Crystal; Symmetry; Method; Elastic Debye temperature [K]
Ag2BrCl; P4/mmm, #123; PET-OMAD-S (machine-learned potential); 143.7